Simulation summary

Calculations on an In atom (neighbours O at 2.06, 2.08, 2.16, 2.28 and 2.38 Å; H at 2.35 Å; nearest metal Zn at 3.18 Å; 2.35 Å from the defect) at interstitial H (charge 0; as H on metal; nearest metals Zn at 1.7 Å, Zn at 1.8 Å, In at 2.4 Å, Zn at 2.5 Å and In at 3.2 Å) in InGaZnO4 (amorphous) with HSE06 on r2SCAN geometries (remark: a learned potential made the glass; this method's Ga and In couplings were 30 to 70% too small in two measured radicals; the isotropic part lacks core polarization; this form is never the stable one in HSE06) yield a Fermi contact term for ¹¹⁵In of -145 MHz, a principal hyperfine parameter A_ii of ¹¹⁵In (smallest in magnitude) of -140 MHz, a ¹¹⁵In HFCC (intermediate-magnitude principal component) of -145 MHz and a largest-magnitude principal value of the ¹¹⁵In hyperfine tensor of -148 MHz.
With LAK on r2SCAN geometries, we obtain for an In atom (neighbours O at 2.09, 2.12, 2.14, 2.17 and 2.29 Å; nearest metal In at 3.03 Å; 2.27 Å from the defect) at an O vacancy (charge +1; the missing O was bonded to 4 In; nearest metals In at 2.0 Å, In at 2.0 Å, In at 2.3 Å, In at 3.6 Å and In at 3.7 Å) in amorphous InGaZnO_x (In/Ga/Zn molar ratio 5/1/3) (remark: not checked against measurements; a learned potential made the glass; it may ionize in a larger cell; the isotropic part lacks core polarization; this form is never the stable one in HSE06) a Fermi contact term for ¹¹⁵In of 289 MHz, a principal hyperfine parameter A_ii of ¹¹⁵In (smallest in magnitude) of 262 MHz, a ¹¹⁵In HFCC (intermediate-magnitude principal component) of 266 MHz and a largest-magnitude principal value of the ¹¹⁵In hyperfine tensor of 340 MHz.